DFT results

compound & space group & case & theory & remark & result \\
\hline
4H-SiC & P63mc & interstitial Co, 4H polytype, charge 0, spin 1/2, about Cs symmetry, nucleus: Co with 4 C at 1.94 to 2.03 Å and 6 Si at 2.20 to 2.32 Å, part of the defect and with the most spin & PBEsol on HSE06 geometries & transition-metal guests' couplings missed their lab check; this charge is never the stable one; the orbital term is left out, and may be large & isotropic hyperfine coupling constant of ⁵⁹Co -78.8 MHz; b(⁵⁹Co) (defined by A$_{∥}$ = a + 2b) -89.7 MHz \\
W at the Σ11 (113)[1$\bar{1}$0] symmetric tilt grain boundary of fcc Ir & - & 0.86 nm² per solute atom & RPBE & only its sign in r2SCAN was checked against measurements & solute-induced change in the work of separation per solute atom in the Rice-Wang model, lowest-energy site on either fracture surface (negative = embrittling) 0.03 eV \\
atomic O on the Si-terminated IrSi(011) surface & - & axes b < a < c, 1.3 O atoms/nm², most stable site & rev-vdW-DF2 & - & vertical offset of O above the highest atoms of the clean substrate 1.08 Å; nearest O–Si separation 1.63 Å; Bader charge on O -1.23 e \\
amorphous Al$_{2}$O$_{3}$ surface bearing 7.2 OH groups per nm² & - & reaction [C2H3O2]* + Mo(MeCp)(CO)2(NO) → [C2H3O2]Mo(MeCp)(CO)(NO)* + CO (Mo(MeCp)(CO)2(NO) = dicarbonyl(methylcyclopentadienyl)(nitrosyl)molybdenum) at a full inhibitor layer of acetic acid (bound by AcOH + OH* → C2H3O2* + H2O; 5.4 per nm²), less one molecule per cell,, in-plane cell area 1.11 nm², pressure of the gas 10 Pa & transition-state theory on optB88-vdW//r2SCAN+rVV10 & not checked against measurements; an unconfirmed saddle; one patch of a glass that a learned potential made; the reference layer relaxed to a lower form; the slab has a lower form; with estimated vibrations & activation energy for reaction out of the adsorbed state from the Arrhenius equation at 250 °C 1.86 eV; log10[k(250 °C)/s⁻¹] for the adsorbed precursor state reacting -5.0; log10 of the reverse rate constant in s⁻¹ at 250 °C 7.1; log10 of the reaction probability per impingement at T = 250 °C -13.0 \\
low-density amorphous structure of InGaZnO$_{4}$ at 5.53 grams per cubic centimetre & - & In atom (bonded to 5 O; to 6 O without the defect; 2.45 Å from the defect) at an O vacancy holding one H (charge +1; as H on metal; the missing O was bonded to 3 In and 1 Ga; nearest metals Ga at 1.9 Å, In at 2.5 Å, In at 2.5 Å, In at 2.6 Å and Ga at 3.3 Å) & HSE06 on r2SCAN geometries & such values missed their lab check, which had only other elements; a learned potential made the glass & ¹¹⁵In quadrupole coupling C_Q (eQV_zz/h) 440 MHz \\
amorphous SiO2 with 4.1 OH per nm² & - & reaction O-H* + HfCp(NMe2)3 → O-Hf(C5H5)(NMe2)2* + HNMe2 (HfCp(NMe2)3 = (cyclopentadienyl)tris(dimethylamido)hafnium) at a full inhibitor layer of benzotriazole (bound by benzotriazole + OH* → C6H4N3* + H2O; 2.1 per nm²), less one molecule per cell,, 1.45 nm² cell, gas at 10 Pa & transition-state theory on ωB97M-V//r2SCAN+rVV10 & not checked against measurements; from a constrained structure, not a true saddle; one patch of a glass that a learned potential made; the reference layer relaxed to a lower form; the slab has a lower form; with estimated vibrations & activation energy for reaction out of the adsorbed state from the Arrhenius equation at 250 °C 0.16 eV; log10[k(250 °C)/s⁻¹] for the adsorbed precursor state reacting 8.7; log10 of the reverse rate constant in s⁻¹ at 250 °C 4.4; log10 of the reaction probability per impingement at T = 250 °C -1.0 \\
breaking of the Al-Sb bond in a cluster model of AlSb, Al(OH)$_{2}$(H$_{2}$O)-SbH$_{2}$, on reaction with HF in the aqueous phase & - & explicit solvation by 3 further H2O, 1 mol dm⁻³ etchant, mechanism in which the metal first coordinates the new ligand & ωB97M-V/SMD//B3LYP-D4 & this method missed its lab check; includes the metal's uptake of water; the metal may hold too few waters & complexation free energy at 25 °C (reactant complex minus separated reactants) -10.7 kJ/mol; ΔG‡(TS1) vs. separated reactants (Al–F formation + H transfer, 25 °C) 21.0 kJ/mol; ΔG of the first intermediate (bond unbroken, new non-aqua ligand on the metal) vs. separated reactants at 25 °C -42.8 kJ/mol; ΔG$_{TS2}$ relative to the free reactants (Al-Sb breaking, T = 25 °C) -18.2 kJ/mol; Gibbs energy of the second intermediate relative to the separated reactants (with the bond broken and a new group other than water on the metal, 25 °C) -30.8 kJ/mol; free energy of the H-transfer transition state TS3 relative to the isolated reactants at 25 °C -23.2 kJ/mol \\
isolated system of one neutral arsenic atom and one neutral tellurium atom & - & minimum-energy electronic state among those found & scalar-relativistic r2SCAN & - & splitting between the two lowest-energy electron configurations found (R = 0.3 Å) 0.82 eV; splitting between the two lowest-energy electron configurations found (R = 0.35 Å) 0.30 eV; splitting between the two lowest-energy electron configurations found (R = 0.45 Å) 0.40 eV; splitting between the two lowest-energy electron configurations found (R = 0.5 Å) 0.93 eV; splitting between the two lowest-energy electron configurations found (R = 0.6 Å) 0.03 eV; splitting between the two lowest-energy electron configurations found (R = 0.7 Å) 0.07 eV \\
Au & Fm$\bar{3}$m, #225 & Bi replacing Au at the peak of the γ-surface path for a 1/6[11$\bar{2}$] displacement on (111) & DFT-r2SCAN & - & QTAIM charge of Bi in the site adjacent to the fault plane 0.80 e; nearest-neighbour distance of Bi at the site closest to the fault plane 2.946 Å; Bader charge of Bi far from the fault 0.81 e; nearest-neighbor distance of Bi far from the fault 2.984 Å; relaxation volume far from the fault 11.4 Å^3 \\
In$_{2}$O$_{3}$ with an amorphous structure & - & In atom (bonded to 6 O; 3.88 Å from the defect) at an O vacancy holding one H (charge -1; as H on metal; the missing O was bonded to 3 In; nearest metals In at 1.4 Å, In at 1.9 Å, In at 2.3 Å, In at 3.1 Å and In at 3.8 Å) & DFT-r2SCAN & such values missed their lab check, which had only other elements; a learned potential made the glass; metals trap two of the electrons, and in HSE06 such forms are almost never as stable as charge +1; the sign means little, as η is near 1 & ¹¹⁵In quadrupole coupling C_Q (eQV_zz/h) -153 MHz; quadrupolar asymmetry parameter η$_{Q}$ 1 \\
the aqueous oxidation of the Ge-Sn bond of Ge(OH)3-SnH3 (a cluster model of GeSn) by HO2⁻ & - & 3 further explicit waters, etchant at 1 mol/L, multistep oxidation & PBE0-D3(BJ)/SMD//B3LYP-D4 & this method missed its lab check & complexation free energy at 25 °C (reactant complex minus separated reactants) 3.9 kJ/mol; ΔG‡(TS1) vs. separated reactants (Ge–O formation, 25 °C) 20.8 kJ/mol; ΔG of the adduct intermediate with respect to the separate reactants at 25 °C 8.5 kJ/mol; Gibbs energy of the second transition state relative to the separated reactants (Sn-O forms, Ge-Sn breaks, O-O breaks and 2 H transfers, 25 °C) 50.2 kJ/mol; free energy of the product complex with respect to the isolated reactants at 25 °C -337.7 kJ/mol \\
hydrolytic cleavage of the silicon–carbon bond of the low-k organosilicate model compound Si(OSiH$_{3}$)$_{3}$-CH$_{3}$ by H$_{3}$O⁺ in aqueous acid & - & 3 extra explicit H2O, [etchant] = 1 M, direct route, no adduct & LC-ωPBE-D3(BJ)/SMD//B3LYP-D4 & this method missed its lab check; probably too high, as the hydronium must stay beside the bond & Gibbs free energy barrier at 25 °C (largest rise from the reactants or any preceding minimum) 201.2 kJ/mol; log10 of the pseudo-first-order Eyring rate constant per bond in s⁻¹ at 25 °C and 1 mol/L etchant -22.5 \\
gas-phase dissociation La(OMe)2 → La(OMe) + OCH3 & - & - & CCSD(T)//ωB97X-D3(BJ) & not checked against measurements & BDE(0 K) 4.56 eV \\
CaCuIn$_{2}$ & Cmcm, #63 & r²SCAN geometry, a < c < b setting & DFT-HSE06 & - & a-axis ρ₀λ figure of merit in the constant-mean-free-path approximation 16.2 ×10⁻¹⁶ Ω m²; ρλ along the b axis at constant λ 20.6 ×10⁻¹⁶ Ω m²; ρλ along the c axis at constant λ 23.4 ×10⁻¹⁶ Ω m²; constant-mean-free-path ρλ (harmonic mean over the three principal axes) 19.6 ×10⁻¹⁶ Ω m² \\
SrPdIn & Pnma & r2SCAN structure, axes b < a < c & r2SCAN + Boltzmann transport with a constant mean free path & not checked against measurements & transverse Lorentz-force magnetoresistance Δρ/ρ (mean over three axes, B × MFP = 100 T nm) 3.0 %; transverse Lorentz-force magnetoresistance Δρ/ρ (mean over three axes, B × MFP = 1000 T nm) 76 %; longitudinal orbital magnetoresistance Δρ/ρ at Bℓ = 100 T nm, averaged over three axes 1.6 %; longitudinal orbital magnetoresistance Δρ/ρ at Bℓ = 1000 T nm, averaged over three axes 27 % \\
gaseous ScOBr & - & name: bromooxoscandium & ωB97X-D3(BJ) & - & distance between the scandium and oxygen atoms 1.656 Å; distance between the scandium and bromine atoms 2.515 Å; angle Br-Sc-O 131 deg \\
the gas-phase reaction Rh(MeCp)(cod) + NH3 → Rh(NH2)(cod) + MeCpH & - & cod: 1,5-cyclooctadiene & transition-state theory on r2SCAN-D4//PBE0-D3(BJ) & not checked against measurements; the saddle lies below the separated products; the barrier from the reactants' complex may be much higher & log10 of the rate per molecule in s⁻¹ at a co-reactant partial pressure of 100 Pa and 200 °C -12.7; log10 of the rate per molecule in s⁻¹ at a co-reactant partial pressure of 100 Pa and 300 °C -9.4; log10 of the rate per molecule in s⁻¹ at a co-reactant partial pressure of 100 Pa and 400 °C -7.7 \\
gaseous Fe(PF3)2 & - & name: bis(trifluorophosphine)iron & ωB97M-V//ωB97X-D3(BJ) & - & Fe 4s component of the MO hosting the attached electron after geometry relaxation of the anion 53 %; P 3p component of the MO hosting the attached electron after geometry relaxation of the anion 14 %; P 3s component of the MO hosting the attached electron after geometry relaxation of the anion 8 %; Fe 3d component of the MO hosting the attached electron after geometry relaxation of the anion 5 %; proportion of the added electron's orbital lying outside the occupied shells of the free atoms at the optimized anion geometry 17 %; r$_{rms}$ of the extra electron's orbital in the relaxed anion 2.1 Å \\
HfO$_{2}$ (polar orthorhombic Pca2₁) doped with Lu on 18.8% of the cation sublattice and charge-balanced by vacancies on 4.69% of O sites & - & σ = 0, single SQS configuration, Hf$_{26}$Lu$_{6}$O$_{61}$ & r2SCAN+rVV10 & not checked against measurements; the polar phase is strongly distorted; a more distorted form of the stress-free polar phase is lower & mean optical dielectric constant 4.55 \\
anatase TiO$_{2}$ & I4$_{1}$/amd, #141 & substitutional Sc on the Ti site, charge -1, atom: Ti with 6 O at 1.91 to 2.01 Å, 3.1 Å from the defect & PBEsol ΔSCF on r2SCAN geometries & such values missed their lab check, which had only other elements & ΔE$_{B}$(Ti 2p) relative to the perfect crystal -0.12 eV \\
Zr-doped wurtzite AlN with Zr on 6.25% of cation sites and charge-compensating vacancies on 2.08% of cation sites & - & (0001) monodomain film, in-plane biaxial strain 0%, a single quasi-random Al$_{44}$Zr$_{3}$N$_{48}$ configuration & r2SCAN+rVV10 & not checked against measurements & piezoelectric stress constant e33 2.09 C/m²; piezoelectric stress constant e31 -0.62 C/m²; piezoelectric stress constant e15 -0.28 C/m²; e$_{31}$,f -1.35 C/m² \\
Ga dangling bond (back-bonds to two As and one O) near Al$_{2}$O$_{3}$ on In$_{0.5}$Ga$_{0.5}$As(001) with a cation-terminated surface & - & 0.5 Å into the In0.5Ga0.5As from interface 2, the lower cation-terminated (001) face of In0.5Ga0.5As against Al2O3, total charge 0, reaction: Ga• + HCl → Ga-Cl + H & HISS & one path at one site in one model; the dangling bond's spin starts on another atom; the released atom ends up bonded, not free; the products have a lower arrangement; not checked against measurements & E$_{TS}$ − E$_{FS}$ 1.40 eV; energy of the final state relative to the initial state -1.23 eV \\
gas-phase DEA channel SiCl$_{3}$(NH$_{3}$) + e⁻ → SiCl$_{3}$⁻ + NH$_{3}$ & - & - & PBE0-D3(BJ)//ωB97X-D3(BJ) & not checked against measurements & E$_{th}$ (thermochemical, 0 K) -2.44 eV \\
isolated system of one neutral scandium atom and one neutral yttrium atom & - & state: lowest found, energy reference: free atoms & scalar-relativistic LDA & not checked against measurements & interatomic potential at 0.25 Å 8696.6 eV; interatomic potential at 0.3 Å 5728.0 eV; interatomic potential at 0.35 Å 3976.7 eV; interatomic potential at 0.4 Å 2734.4 eV; interatomic potential at 0.45 Å 1940.8 eV; interatomic potential at 0.5 Å 1424.9 eV \\